compound; space group; case; theory; avg. NN distance r_NN [Å]; film thickness measured between the outermost atomic centers [Å]; separation of the closest pair of atoms [Å]
Ti2Nb5 (110) surface; C2/m; slab thickness = 4.5 Å; DFT (PBE); 2.619; 3.220; 2.589